* C49 HfSi2 [Cmcm], (001) surface, 9.1 Å film: GGA-PBEsol mean nearest-neighbour distance 2.521 Å, film thickness measured between the outermost atomic centers 7.538 Å, closest atom–atom distance 2.370 Å
* RhCo$_{4}$Ni$_{2}$ [No. 160], (11$\bar{2}$0) surface, 5.1 Å film: GGA-PBE mean nearest-neighbour distance 2.398 Å, film thickness measured between the outermost atomic centers 4.027 Å, closest atom–atom distance 2.361 Å
* hexagonal trilithium phosphide, (10$\bar{1}$0) surface, 14.6 Å film: GGA-PBEsol mean nearest-neighbour distance 2.382 Å, film thickness measured between the outermost atomic centers 13.19 Å, closest atom–atom distance 2.240 Å
* SiGe$_{2}$N$_{4}$ [No. 11], (010) surface, 6.0 Å film: r²SCAN mean nearest-neighbour distance 1.719 Å, film thickness measured between the outermost atomic centers 5.048 Å, closest atom–atom distance 1.616 Å